r²SCAN gives a self-supporting film (orientation (001), thickness 2.95 nm) of NbAs (space group I41md, No. 109) (20 atomic layers, unlike faces with the top one Nb-terminated) (remark: magnetic here, unlike the bulk, perhaps spuriously) a geometry-optimised interlayer separation (layers 1 and 2 from the top) of 0.761 Å, a geometry-optimised interlayer separation (layers 2 and 3 from the top) of 2.010 Å and a geometry-optimised interlayer separation (layers 3 and 4 from the top) of 0.979 Å. GGA-PBEsol predicts that a self-supporting film (orientation (0001), thickness 1.19 nm) of Co (space group P63/mmc, No. 194) (6 atomic layers, with 9.6 O atoms/nm² adsorbed in an ordered layer on the top face) has a geometry-optimised interlayer separation (layers 1 and 2 from the top) of 1.986 Å, a geometry-optimised interlayer separation (layers 2 and 3 from the top) of 1.995 Å and a geometry-optimised interlayer separation (layers 3 and 4 from the top) of 1.963 Å. r²SCAN gives a self-supporting film (orientation (110), thickness 5.08 nm) of IrAl (space group Pm-3m, No. 221) (24 atomic layers) a geometry-optimised interlayer separation (layers 1 and 2 from the top) of 2.144 Å, a geometry-optimised interlayer separation (layers 2 and 3 from the top) of 2.113 Å and a geometry-optimised interlayer separation (layers 3 and 4 from the top) of 2.115 Å. r²SCAN gives a self-supporting film (orientation (111), thickness 1.19 nm) of Au (space group Fm-3m, No. 225) (5 atomic layers, with 6.8 F atoms/nm² adsorbed in an ordered layer on the top face) a geometry-optimised interlayer separation (layers 1 and 2 from the top) of 2.347 Å, a geometry-optimised interlayer separation (layers 2 and 3 from the top) of 2.375 Å and a geometry-optimised interlayer separation (layers 3 and 4 from the top) of 2.371 Å.